Simulation summary

clean α-Al2O3(0001), etch step *Al + *OH + HF(g) → *Al-F + H2O(g) (HF turning OH into H2O; once the site has reacted with 1 HF), 1.37 nm² supercell by RPBE//r2SCAN+rVV10 (remark: not checked against measurements; a barrierless path may exist; a higher saddle may lie on the way; a lower path may exist; a surface atom is also pulled from its site; the saddle covers only a later part of the step) -> energy barrier from the adsorbed state 1.40 eV, transition-state energy relative to the separated reactants 1.02 eV
the aqueous cleavage of the Si-O bond of Si(OH)3-OHf(OH)3 (a cluster model of a silicate of Hf) by water, 3 further explicit waters, in pure water, associative path by PBE0-D3(BJ)/SMD//B3LYP-D4 (remark: this method missed its lab check; includes the metal's uptake of water; the metal may hold too few waters; forms with a further bridge, which can be much lower, were left out) -> Gibbs free energy of association of the separated reactants into the reactant complex at 25 °C -40.6 kJ mol⁻¹, Gibbs energy of activation for TS1 measured from the separated reactants (Si-O formation and H transfer, 25 °C) 35.9 kJ mol⁻¹, ΔG(INT) vs. separated reactants (adduct, 25 °C) 13.1 kJ mol⁻¹, ΔG_TS2 relative to the free reactants (Si-O breaking, T = 25 °C) 26.4 kJ mol⁻¹, Gibbs free energy of the product complex relative to the separated reactants at 25 °C -13.0 kJ mol⁻¹
sodium–iron neutral-atom pair in isolation, lowest state identified, spin-unrestricted SCF by scalar-relativistic Hartree-Fock (remark: unlike r2SCAN's) -> N↑ − N↓ at 0.9 Å separation 3, N↑ − N↓ at 1.2 Å separation 3, N↑ − N↓ at 1.3 Å separation 3, N↑ − N↓ at 1.6 Å separation 5, N↑ − N↓ at 1.8 Å separation 5, N↑ − N↓ at 2 Å separation 5
the reaction MoO2Cl2* + Si(CH3)3* → MoO2Cl* + SiCl(CH3)3* on Mo(110) by rev-vdW-DF2 -> Mo-Cl separation at the saddle point for the dissociating bond 2.64 Å, transition-state Cl–Si distance for the bond being formed 2.57 Å, imaginary frequency of the transition state (magnitude, rigid slab) 170 cm⁻¹, net Bader charge of the adsorbate at the transition state -2.03 e, ΔZPE‡ (forward) 0.02 eV
gaseous YF2⁺, singlet, cation of: yttrium difluoride by ωB97X-D3(BJ) -> Y–F interatomic distance (central atom to ligand) 1.916 Å, angle between two Y–F bonds 114 degrees
ZrCl4 on AlN(0001), top Al atoms three-quarters NH2-terminated and one-quarter NH3-terminated, associative (non-dissociative) adsorption at 1.00 nm⁻² by r2SCAN+rVV10 (remark: the slab has an unscreened polarization field) -> slab deformation energy 2.99 eV, energy cost of distorting the adsorbate from its free geometry to its adsorbed geometry 3.37 eV, adsorbate-surface interaction energy relative to the deformed fragments -8.15 eV, nonlocal dispersion component of E_ads -0.57 eV, change in vibrational zero-point energy (ZPE) due to adsorption 0.03 eV, highest harmonic wavenumber of the adsorbate 311 cm⁻¹
Zn(iPr-amd) adsorbed on Cu(111), iPr-amd: N,N'-diisopropylacetamidinate by RPBE//rev-vdW-DF2 (remark: the same calculation in rev-vdW-DF2 missed its lab check) -> ΔEf [Zn(s), CH4(g), NH3(g), H2(g) reference] 8.27 eV
c-elemental silicon, substitutional Ta dopant (TaSi), defect charge -1, spin moment 2 μB, phonon-electron scattering not included by HSE06 (partly with r2SCAN force constants) + T-matrix and Boltzmann transport (remark: the same calculation in r2SCAN missed its lab check on dopants that give free carriers; leaves out scattering by the defect's spin or reorientation; from a small supercell, whose images affect the defect strongly) -> lattice contribution to the thermal conductivity at 300 K with 1 × 10¹⁷ defects per cm³ 171 W/(m K), phonon heat conductivity for 1 × 10¹⁸ defects per cubic centimetre at 300 K 159 W/(m K), κph (T = 300 K, n_def = 1 × 10¹⁹ cm⁻³) 121 W/(m K), lattice thermal conductivity κL (300 K, 1e20 defects/cm³) 54.9 W/(m K)